{"compound": "isolated Co_ad on Mo(110) (biaxial tension, ε = 1.5%)", "method": "r²SCAN+rVV10", "remark": "functionals disagree on its spin", "distance to the closest Mo atom at the energetically most favorable site [Å]": 2.38, "vertical distance above the outermost atom of the clean surface, at the minimum-energy site [Å]": 1.74, "Bader charge at the most stable site [e]": -0.29, "abs(μ_spin) on the adatom (Hirshfeld, lowest site) [Bohr magnetons]": 1.98}